DFT results

| Compound | Symmetry | Case | Functional | Remark | Result |
|---|---|---|---|---|---|
| Sn2PF | Pmn21 | - | optB88-vdW | - | harmonic mean of the directional hole effective masses 0.642 m0 |
| Mo2SSe3 | Imm2, orthorhombic | (010) biaxial strain, ε∥ = +2%, ε⊥ = 0 | DFT (LDA) | - | harmonic mean of the directional hole effective masses 0.749 m0; E_strained − E_unstrained 11.78 meV atom⁻¹; average in-plane stress (tensile positive) 4.725 GPa |
| In2GeSiO7 | C2/m, monoclinic | C2/m-type order, 100% pairs of dissimilar atoms | revPBE | doubtful | harmonic mean of the directional hole effective masses 5.334 m0 |
| sodium tetrahydroxyborate | P2_1/c, monoclinic | P = 2 GPa | PBE+D3(BJ) | doubtful | harmonic mean of the directional hole effective masses 7.090 m0 |
| YAgF2I2 | R3m, rhombohedral | - | r2SCAN+rVV10+SOC | - | harmonic mean of the directional hole effective masses 0.602 m0 |
| SnGe2Te3 | Cm, monoclinic | - | DFT (PBE) | - | harmonic mean of the directional hole effective masses 0.123 m0 |
| NaLaHf2O6 | P4/mmm | on the lattice of NaLaTi2O6 | PBE+U | doubtful | harmonic mean of the directional hole effective masses 1.583 m0 |
| GaInCu2O4 | P-3m1, trigonal | P = 6 GPa | DFT (PBE) | doubtful | harmonic mean of the directional hole effective masses 3.175 m0 |
| beta-AlGaO3 | - | +3% uniaxial strain parallel to [010] | PW91 | - | harmonic mean of the directional hole effective masses 5.358 m0 |
| K2BaS2 | P-3m1, trigonal | - | DFT (PBEsol) | doubtful | harmonic mean of the directional hole effective masses 2.477 m0 |
| SnSi4C5 | I-4m2 | - | DFT (LDA) | doubtful | harmonic mean of the directional hole effective masses 0.547 m0 |
| Hf3S4Se2 | Cm, monoclinic | biaxially strained by +0.5% in the (010) plane | PBE+D3(BJ) | - | harmonic mean of the directional hole effective masses 0.302 m0; E_strained − E_unstrained 0.259 meV atom⁻¹; average in-plane stress (tensile positive) 0.460 GPa |